LaPdAsO (P4/nmm, #129) | r2SCAN | density ρ 7.47 g/cm^3 | energy relative to the most stable decomposition products -43 meV per atom | E<sub>coh</sub> 5.50 eV atom⁻¹ | DOS(E<sub>F</sub>) 0.37 per eV per atom
Ta4CN3 (P63/mmc), (10-14) surface | r2SCAN | surface energy γ 2.95 J/m²
BaCuAu (P6<sub>3</sub>/mmc, #194) | r2SCAN | surface energy for the energetically favored orientation and termination 0.43 J/m² | work function Φ for the most stable facet and termination 2.22 eV
K6Si2H5S4Cl (I4) | HSE06 | calculated smallest valence-to-conduction band separation at the same k-point 4.84 eV | density ρ 1.78 g/cm^3 | energy relative to the most stable decomposition products 23 meV per atom
Pt<sub>3</sub>Au<sub>2</sub>Hg<sub>2</sub>Cd<sub>4</sub> (Cmmm, #65) | r2SCAN | magnetization M 0.00 μ_B/atom
MgGaF<sub>5</sub> (P-1, #2) | r2SCAN | atomic volume 11.8 Å³ per atom
Ti<sub>2</sub>Fe<sub>4</sub>AlSb (P4/mmm, #123), (111) surface plane, treated as non-magnetic | r2SCAN | surface energy γ 2.83 J/m²
CsPaAs<sub>2</sub> (R-3m, #166) | r2SCAN+rVV10 | ΔH<sub>f</sub> -0.99 eV atom⁻¹